First-principles data

## monoclinic Ta2Li [P2_1/m], at 10 GPa
LDA results
volume: 15.1 Å³ per atom

## monoclinic WAlO4 [C2/m], +1% biaxial strain in the (010) plane, other dimensions held
PBEsol results
energy relative to the unstrained cell: 3.565 meV/atom
mean in-plane stress, positive in tension: 5.637 GPa

## tetragonal Pd3Au [I4/mmm], at 2 GPa
r2SCAN results
remark: without LO-TO splitting
highest zone-center phonon frequency: 206 cm⁻¹

## monoclinic GaB3N4 [Cm]
PET-OMAD-S (machine-learned potential) results
longitudinal speed of sound in a polycrystal: 11.17 km/s
transverse speed of sound in a polycrystal: 6.676 km/s
elastic Debye temperature: 1140 K

## rhombohedral Ge3Si4C7 [R3m]
HSE06 results
remark: without LO-TO splitting
highest zone-center phonon frequency: 938 cm⁻¹

## orthorhombic In3SbTe2 [Immm]
r2SCAN results
remark: without LO-TO splitting
highest zone-center phonon frequency: 126 cm⁻¹

## Ti3C2Ga MAX phase
r2SCAN results
density: 5.263 g/cm³
mean distance to the nearest neighbour: 2.221 Å
lattice constant a: 3.078 Å
lattice constant c: 18.25 Å
mean distance from the Ga site to its 12 nearest neighbours: 2.953 Å

## tetragonal ZnCdHg2Te4 [P-42m]
PET-OMAD-S+D3(BJ) (machine-learned potential) results
mean lattice thermal conductivity at 300 K: 0.703 W/(m K)
lattice thermal conductivity across the c axis at 300 K: 0.763 W/(m K)
lattice thermal conductivity along the c axis at 300 K: 0.583 W/(m K)
mean lattice thermal conductivity at 300 K with a single isotope of each element: 0.704 W/(m K)

## Y2SiMoO8 [I-4]
PBEsol results
volume: 11.4 Å³ per atom

## HfTa2N [P4/nmm]
PET-OMat-S (machine-learned potential) results
lowest optical phonon at the zone centre (negative if imaginary): 73.64 cm⁻¹

## trigonal Cs2KAt3 [P-3m1]
LDA results
hole mass (harmonic mean over directions): 0.883 m_e
shear modulus (Hill average): 5.79 GPa
Young's modulus (Hill average): 15.15 GPa
elastic constant C11: 20.55 GPa
elastic constant C12: 7.21 GPa

## tetragonal WPtRh [P4/nmm]
HISS results
elastic constant C33: 482.1 GPa
elastic constant C44: 98.10 GPa
Poisson's ratio (Hill average): 0.330
longitudinal speed of sound in a polycrystal: 5.042 km/s
transverse speed of sound in a polycrystal: 2.541 km/s
elastic Debye temperature: 346.4 K

## tetragonal Al4PAs3 [P-4m2]
GFN1-xTB (tight binding) results
lowest optical phonon at the zone centre (negative if imaginary): 54.73 cm⁻¹

## wolframite-type ScTaO4, +1% uniaxial strain along [100]
optB88-vdW results
calculated band gap: 4.13 eV

## tetragonal NbMoN [P4/nmm]
PBEsol+DMFT results
largest lasting moment of a d shell in the paramagnet: 0.042 μB
largest instantaneous moment of a d shell: 1.724 μB
mass enhancement of the quasiparticles: 1.098

## monoclinic PbCd3Se2S2 [C2]
LAK results
mean electron effective mass: 0.60 electron masses